First-principles data

crystal & space group & system & functional & H–Hf bond length at the defect (96-site supercell, single k-point) [Å] \\
\hline
HfZrO4 & Pc & Al on Zr's site next to interstitial H, polar orthorhombic phase, Hf and Zr in alternate (001) planes, charge -2, C1 symmetry & RPBE at r2SCAN's lattice & 1.996 \\